Calculations on NiSe4V2 (P-3m1, trigonal) with r²SCAN+rVV10 yield a hole eff. mass (ab plane) of 0.35 mₑ.
With r²SCAN+rVV10, we obtain for NaLaSe4 (P4/nbm) a Se–Se nearest-neighbor distance of 2.39 Å, a closest La–Se contact distance of 3.10 Å and a closest Na–Se contact distance of 3.15 Å.